Calculated properties

Compound & Space group & Functional & Remark & Formation enthalpy [eV/atom] \\
\hline
Fe₂BaH₆ & P6/mmm & GAM & doubtful: it includes the strain energy of another functional's geometry & 0.07 \\
AlSiCN & P3m1 & DFT-PBEsol & - & -0.84 \\
CdLiAgSiS₄ & I4̄ & DFT-r2SCAN & - & -0.86 \\
InAlGe₂O₇ & Imma & TPSS & doubtful: it includes the strain energy of another functional's geometry & -1.83 \\